Simulation summary

Within HSE06, a two-dimensional (2D) nanosheet of rhombohedral CrCl3 (2 layers thick) is found to have an ionisation energy of 8.3 eV.

Within PBEsol+DMFT, Mg_Mn in tetragonal Ti3MnFe2 [P4/mmm, No. 123] (substituted fraction x = 1/4) is found to have a highest long-lived on-site d-electron moment in the paramagnetic (PM) phase of 1.617 μB and a largest unscreened (instantaneous) d-shell local moment of 2.518 μB.